{"compound": "the reaction SiBrCH3* → SiCH3* + Br* on Si-terminated hexagonal MoSi2(10-11)", "method": "RPBE//rev-vdW-DF2", "remark": "the surface itself rearranges; no saddle, as the path falls straight to the products", "Ea along the proposed path (from the adsorbed reactant) [eV]": 0.26}